First-principles data

[PET-MAD-S 1.6+D3(BJ) (machine-learned potential)] ordered Rb1.5K0.5CuSb in Pm (remark: doubtful: it relaxed to a cell whose proportions differ from the given one's by over 8%): lowest zone-centre optic mode frequency (negative when imaginary) = 31.78 cm^-1
[PET-OMat-S (machine-learned potential)] TaB2 in R-3m: lowest zone-centre optic mode frequency (negative when imaginary) = 145.4 cm^-1
[MACE-MPA-0 (machine-learned potential)] Sr3Ta2ZrO9 in P-3m1: lowest zone-centre optic mode frequency (negative when imaginary) = -57.78 cm^-1
[LDA] methane (CH4) in I-43m, pressurized to 1.5 GPa (remark: doubtful: the pseudopotential, basis or grid may have caused an error): lowest zone-centre optic mode frequency (negative when imaginary) = 272.2 cm^-1
[PET-OMat-S (machine-learned potential)] Hg3SeTe2 in I-4m2, pressurized to 4 GPa: lowest zone-centre optic mode frequency (negative when imaginary) = 15.23 cm^-1
[PET-MAD-S 1.6 (machine-learned potential)] Ba2Cu2HfS5 in C2/m: lowest zone-centre optic mode frequency (negative when imaginary) = 47.72 cm^-1
[GGA-PBEsol] Sr2CaAl7 in P-4m2: lowest zone-centre optic mode frequency (negative when imaginary) = 56.10 cm^-1
[HSE06+D3(BJ)] CS14 in R-3m: lowest zone-centre optic mode frequency (negative when imaginary) = 34.84 cm^-1